compound  case  theory  remark  transition level above valence band of amorphous Al2SiO5 (0/-1) [eV]  transition level below conduction band of amorphous Al2SiO5 (0/-1) [eV]
near-interface N vacancy in Al2SiO5/GaN(0001)  6.1 Å into GaN from interface 2, N-face GaN (000-1) / Al2SiO5, 4-fold Ga coordination  HSE06  one site in one model; a metastable level; this method missed its lab check  4.16  1.56